Simulation summary

MnTe2 (Pnnm) was studied in r2SCAN, where its 11 component of the elastic stiffness tensor in Voigt notation equals 91.5 GPa, its 12 component of the elastic stiffness tensor in Voigt notation equals 29.0 GPa, its 13 component of the elastic stiffness tensor in Voigt notation equals 18.6 GPa, its 22 component of the elastic stiffness tensor in Voigt notation equals 79.1 GPa, its 23 component of the elastic stiffness tensor in Voigt notation equals 21.4 GPa and its 33 component of the elastic stiffness tensor in Voigt notation equals 53.9 GPa.

orthorhombic YSe2S (Cmcm) was studied in r2SCAN+rVV10, where its 44 component of the elastic stiffness tensor in Voigt notation equals 16.2 GPa, its 55 component of the elastic stiffness tensor in Voigt notation equals 74.1 GPa and its 66 component of the elastic stiffness tensor in Voigt notation equals 16.2 GPa.

triclinic C6H10INO2 (P-1) was studied in r2SCAN+rVV10, where its 44 component of the elastic stiffness tensor in Voigt notation equals 10.5 GPa, its 55 component of the elastic stiffness tensor in Voigt notation equals 7.4 GPa, its 66 component of the elastic stiffness tensor in Voigt notation equals 6.2 GPa, its 14 component of the elastic stiffness tensor in Voigt notation equals 3.5 GPa, its 15 component of the elastic stiffness tensor in Voigt notation equals 1.2 GPa and its 16 component of the elastic stiffness tensor in Voigt notation equals 1.6 GPa.

Within r2SCAN+rVV10, C10H11MnO3 (P21/m) is found to have a 46 component of the elastic stiffness tensor in Voigt notation of -0.3 GPa.

Within r2SCAN, hexagonal Zr6Sb2P (P-62m) is found to have a 11 component of the elastic stiffness tensor in Voigt notation of 188 GPa, a 12 component of the elastic stiffness tensor in Voigt notation of 98.3 GPa, a 13 component of the elastic stiffness tensor in Voigt notation of 94.6 GPa, a 33 component of the elastic stiffness tensor in Voigt notation of 180 GPa and a 44 component of the elastic stiffness tensor in Voigt notation of 74.7 GPa.

Within r2SCAN, orthorhombic SrRuAl4 intermetallic (Pmma) is found to have a 44 component of the elastic stiffness tensor in Voigt notation of 48.0 GPa, a 55 component of the elastic stiffness tensor in Voigt notation of 29.6 GPa and a 66 component of the elastic stiffness tensor in Voigt notation of 70.6 GPa.

Within r2SCAN+rVV10, triclinic C7H6Cl2O3S (P-1) is found to have a 11 component of the elastic stiffness tensor in Voigt notation of 17.1 GPa, a 12 component of the elastic stiffness tensor in Voigt notation of 9.8 GPa, a 13 component of the elastic stiffness tensor in Voigt notation of 11.6 GPa, a 22 component of the elastic stiffness tensor in Voigt notation of 22.1 GPa, a 23 component of the elastic stiffness tensor in Voigt notation of 17.0 GPa and a 33 component of the elastic stiffness tensor in Voigt notation of 20.3 GPa.

orthorhombic NbCrFe intermetallic (Amm2) was studied in r2SCAN, where its 11 component of the elastic stiffness tensor in Voigt notation equals 259 GPa, its 12 component of the elastic stiffness tensor in Voigt notation equals 126 GPa, its 13 component of the elastic stiffness tensor in Voigt notation equals 110 GPa, its 22 component of the elastic stiffness tensor in Voigt notation equals 300 GPa, its 23 component of the elastic stiffness tensor in Voigt notation equals 134 GPa and its 33 component of the elastic stiffness tensor in Voigt notation equals 313 GPa.

Within r2SCAN+U, monoclinic strontium copper nickel fluoride SrCuNiF6 (C2) is found to have a 46 component of the elastic stiffness tensor in Voigt notation of -11.5 GPa.

monoclinic strontium gold scandium telluride SrAuScTe3 (P21/m) was studied in r2SCAN+rVV10, where its 44 component of the elastic stiffness tensor in Voigt notation equals 22.6 GPa, its 55 component of the elastic stiffness tensor in Voigt notation equals 15.6 GPa, its 66 component of the elastic stiffness tensor in Voigt notation equals 34.5 GPa, its 15 component of the elastic stiffness tensor in Voigt notation equals -5.6 GPa, its 25 component of the elastic stiffness tensor in Voigt notation equals -2.0 GPa and its 35 component of the elastic stiffness tensor in Voigt notation equals 4.9 GPa.

orthorhombic La3Zn2Al3 intermetallic (Cmcm) was studied in r2SCAN, where its 11 component of the elastic stiffness tensor in Voigt notation equals 108 GPa, its 12 component of the elastic stiffness tensor in Voigt notation equals 32.9 GPa, its 13 component of the elastic stiffness tensor in Voigt notation equals 27.6 GPa, its 22 component of the elastic stiffness tensor in Voigt notation equals 98.8 GPa, its 23 component of the elastic stiffness tensor in Voigt notation equals 22.8 GPa and its 33 component of the elastic stiffness tensor in Voigt notation equals 109 GPa.

orthorhombic YCoAl3 intermetallic (Pnma) was studied in r2SCAN, where its 11 component of the elastic stiffness tensor in Voigt notation equals 179 GPa, its 12 component of the elastic stiffness tensor in Voigt notation equals 51.4 GPa, its 13 component of the elastic stiffness tensor in Voigt notation equals 58.4 GPa, its 22 component of the elastic stiffness tensor in Voigt notation equals 187 GPa, its 23 component of the elastic stiffness tensor in Voigt notation equals 71.8 GPa and its 33 component of the elastic stiffness tensor in Voigt notation equals 181 GPa.

monoclinic C8H17B10NO (P21) was studied in r2SCAN+rVV10, where its 44 component of the elastic stiffness tensor in Voigt notation equals 5.1 GPa, its 55 component of the elastic stiffness tensor in Voigt notation equals 3.3 GPa, its 66 component of the elastic stiffness tensor in Voigt notation equals 7.7 GPa, its 15 component of the elastic stiffness tensor in Voigt notation equals -0.6 GPa, its 25 component of the elastic stiffness tensor in Voigt notation equals -0.2 GPa and its 35 component of the elastic stiffness tensor in Voigt notation equals 0.7 GPa.

monoclinic C12H8N4NiO2 (P21/c) was studied in r2SCAN+rVV10, where its 44 component of the elastic stiffness tensor in Voigt notation equals 41.9 GPa, its 55 component of the elastic stiffness tensor in Voigt notation equals 23.4 GPa, its 66 component of the elastic stiffness tensor in Voigt notation equals 15.6 GPa, its 15 component of the elastic stiffness tensor in Voigt notation equals 20.9 GPa, its 25 component of the elastic stiffness tensor in Voigt notation equals 22.7 GPa and its 35 component of the elastic stiffness tensor in Voigt notation equals 27.8 GPa.

Hf4Zn2In5 (P2/m) was studied in r2SCAN, where its 11 component of the elastic stiffness tensor in Voigt notation equals 174 GPa, its 12 component of the elastic stiffness tensor in Voigt notation equals 59.6 GPa, its 13 component of the elastic stiffness tensor in Voigt notation equals 65.0 GPa, its 22 component of the elastic stiffness tensor in Voigt notation equals 176 GPa, its 23 component of the elastic stiffness tensor in Voigt notation equals 77.6 GPa and its 33 component of the elastic stiffness tensor in Voigt notation equals 172 GPa.

Within r2SCAN, triclinic MgAg7Zn4 intermetallic (P-1) is found to have a 45 component of the elastic stiffness tensor in Voigt notation of 0.9 GPa, a 46 component of the elastic stiffness tensor in Voigt notation of -18.1 GPa and a 56 component of the elastic stiffness tensor in Voigt notation of 1.6 GPa.

Within r2SCAN, monoclinic ScTa6C3S6 (C2/m) is found to have a 44 component of the elastic stiffness tensor in Voigt notation of 69.7 GPa, a 55 component of the elastic stiffness tensor in Voigt notation of 69.3 GPa, a 66 component of the elastic stiffness tensor in Voigt notation of 101 GPa, a 15 component of the elastic stiffness tensor in Voigt notation of 3.9 GPa, a 25 component of the elastic stiffness tensor in Voigt notation of -0.3 GPa and a 35 component of the elastic stiffness tensor in Voigt notation of 1.9 GPa.

Within r2SCAN, monoclinic yttrium nickel boride YNi2B2 (C2/c) is found to have a 46 component of the elastic stiffness tensor in Voigt notation of -18.7 GPa.

orthorhombic ordered NbAs0.5P0.5 (Imm2) was studied in r2SCAN, where its 44 component of the elastic stiffness tensor in Voigt notation equals 107 GPa, its 55 component of the elastic stiffness tensor in Voigt notation equals 97.8 GPa and its 66 component of the elastic stiffness tensor in Voigt notation equals 178 GPa.

Within r2SCAN, tetragonal TiTaNiAu intermetallic (P4mm) is found to have a 11 component of the elastic stiffness tensor in Voigt notation of 264 GPa, a 12 component of the elastic stiffness tensor in Voigt notation of 161 GPa, a 13 component of the elastic stiffness tensor in Voigt notation of 149 GPa, a 33 component of the elastic stiffness tensor in Voigt notation of 261 GPa, a 44 component of the elastic stiffness tensor in Voigt notation of 104 GPa and a 66 component of the elastic stiffness tensor in Voigt notation of 110 GPa.

α-zinc metaphosphate was studied in r2SCAN, where its 44 component of the elastic stiffness tensor in Voigt notation equals 54.9 GPa, its 55 component of the elastic stiffness tensor in Voigt notation equals 48.8 GPa, its 66 component of the elastic stiffness tensor in Voigt notation equals 34.1 GPa, its 15 component of the elastic stiffness tensor in Voigt notation equals 12.9 GPa, its 25 component of the elastic stiffness tensor in Voigt notation equals 1.0 GPa and its 35 component of the elastic stiffness tensor in Voigt notation equals -30.7 GPa.

triclinic C13H15NO4 (P-1) was studied in r2SCAN+rVV10, where its 45 component of the elastic stiffness tensor in Voigt notation equals 1.9 GPa, its 46 component of the elastic stiffness tensor in Voigt notation equals 0.7 GPa and its 56 component of the elastic stiffness tensor in Voigt notation equals -1.9 GPa.

Within r2SCAN, orthorhombic YbNiAl2 intermetallic (Cmcm) is found to have a 11 component of the elastic stiffness tensor in Voigt notation of 158 GPa, a 12 component of the elastic stiffness tensor in Voigt notation of 54.2 GPa, a 13 component of the elastic stiffness tensor in Voigt notation of 66.9 GPa, a 22 component of the elastic stiffness tensor in Voigt notation of 95.3 GPa, a 23 component of the elastic stiffness tensor in Voigt notation of 45.7 GPa and a 33 component of the elastic stiffness tensor in Voigt notation of 149 GPa.

tetragonal Mg5Ga4Sn intermetallic (P4/mmm) was studied in r2SCAN, where its 11 component of the elastic stiffness tensor in Voigt notation equals 77.3 GPa, its 12 component of the elastic stiffness tensor in Voigt notation equals 34.0 GPa, its 13 component of the elastic stiffness tensor in Voigt notation equals 43.3 GPa, its 33 component of the elastic stiffness tensor in Voigt notation equals 82.1 GPa, its 44 component of the elastic stiffness tensor in Voigt notation equals 15.5 GPa and its 66 component of the elastic stiffness tensor in Voigt notation equals 24.0 GPa.

rhombohedral Ca2Ni6GeC (R-3m) was studied in r2SCAN, where its 11 component of the elastic stiffness tensor in Voigt notation equals 198 GPa, its 12 component of the elastic stiffness tensor in Voigt notation equals 84.0 GPa, its 13 component of the elastic stiffness tensor in Voigt notation equals 107 GPa, its 33 component of the elastic stiffness tensor in Voigt notation equals 199 GPa, its 44 component of the elastic stiffness tensor in Voigt notation equals 68.1 GPa and its 14 component of the elastic stiffness tensor in Voigt notation equals -15.0 GPa.

monoclinic CuCr3(PO4)4 (Pm) was studied in r2SCAN+U, where its 44 component of the elastic stiffness tensor in Voigt notation equals 71.6 GPa, its 55 component of the elastic stiffness tensor in Voigt notation equals 62.1 GPa, its 66 component of the elastic stiffness tensor in Voigt notation equals 60.2 GPa, its 15 component of the elastic stiffness tensor in Voigt notation equals 3.1 GPa, its 25 component of the elastic stiffness tensor in Voigt notation equals 3.7 GPa and its 35 component of the elastic stiffness tensor in Voigt notation equals 3.1 GPa.

tetragonal niobium nickel boride Nb4NiB (P4/mcc) was studied in r2SCAN, where its 11 component of the elastic stiffness tensor in Voigt notation equals 344 GPa, its 12 component of the elastic stiffness tensor in Voigt notation equals 152 GPa, its 13 component of the elastic stiffness tensor in Voigt notation equals 142 GPa, its 33 component of the elastic stiffness tensor in Voigt notation equals 356 GPa, its 44 component of the elastic stiffness tensor in Voigt notation equals 122 GPa and its 66 component of the elastic stiffness tensor in Voigt notation equals 98.1 GPa.

monoclinic NaMg(SO4)F (C2/c) was studied in r2SCAN, where its 44 component of the elastic stiffness tensor in Voigt notation equals 28.2 GPa, its 55 component of the elastic stiffness tensor in Voigt notation equals 49.5 GPa, its 66 component of the elastic stiffness tensor in Voigt notation equals 37.0 GPa, its 15 component of the elastic stiffness tensor in Voigt notation equals 12.6 GPa, its 25 component of the elastic stiffness tensor in Voigt notation equals -0.6 GPa and its 35 component of the elastic stiffness tensor in Voigt notation equals -10.4 GPa.

monoclinic Mg4Rh2In3 intermetallic (C2/m) was studied in r2SCAN, where its 44 component of the elastic stiffness tensor in Voigt notation equals 47.3 GPa, its 55 component of the elastic stiffness tensor in Voigt notation equals 21.4 GPa, its 66 component of the elastic stiffness tensor in Voigt notation equals 42.4 GPa, its 15 component of the elastic stiffness tensor in Voigt notation equals -16.1 GPa, its 25 component of the elastic stiffness tensor in Voigt notation equals 0.6 GPa and its 35 component of the elastic stiffness tensor in Voigt notation equals -9.8 GPa.

orthorhombic Mn3Pt5 intermetallic (Cmmm) was studied in r2SCAN, where its 11 component of the elastic stiffness tensor in Voigt notation equals 284 GPa, its 12 component of the elastic stiffness tensor in Voigt notation equals 168 GPa, its 13 component of the elastic stiffness tensor in Voigt notation equals 154 GPa, its 22 component of the elastic stiffness tensor in Voigt notation equals 287 GPa, its 23 component of the elastic stiffness tensor in Voigt notation equals 154 GPa and its 33 component of the elastic stiffness tensor in Voigt notation equals 276 GPa.

Within r2SCAN, monoclinic V3SbO9 (Cc) is found to have a 44 component of the elastic stiffness tensor in Voigt notation of 14.7 GPa, a 55 component of the elastic stiffness tensor in Voigt notation of 10.5 GPa, a 66 component of the elastic stiffness tensor in Voigt notation of 13.2 GPa, a 15 component of the elastic stiffness tensor in Voigt notation of -6.8 GPa, a 25 component of the elastic stiffness tensor in Voigt notation of -0.3 GPa and a 35 component of the elastic stiffness tensor in Voigt notation of -1.4 GPa.

tetragonal potassium thallium magnesium fluoride KTlMg2F6 (P4/mmm) was studied in r2SCAN, where its 11 component of the elastic stiffness tensor in Voigt notation equals 137 GPa, its 12 component of the elastic stiffness tensor in Voigt notation equals 50.3 GPa, its 13 component of the elastic stiffness tensor in Voigt notation equals 50.0 GPa, its 33 component of the elastic stiffness tensor in Voigt notation equals 136 GPa, its 44 component of the elastic stiffness tensor in Voigt notation equals 48.3 GPa and its 66 component of the elastic stiffness tensor in Voigt notation equals 49.1 GPa.